Simulation summary

According to RPBE ΔSCF on r2SCAN+rVV10 geometries, a C atom (bonded to 3 H and O) of intact adsorbed Hf(MeCp)2Me(OMe) on bare (110)-oriented molybdenum surface (areal coverage of 0.65 per square nanometer) (remark: not checked against measurements; partly dissociated, with a bond stretched by over 18%; at best metastable, as a reacted form is lower) has a core-level C 1s binding-energy shift (relative to C bonded to 3 H and O in gaseous Hf(MeCp)2Me(OMe), after adding the adsorbate-free surface's work function) of -0.78 eV.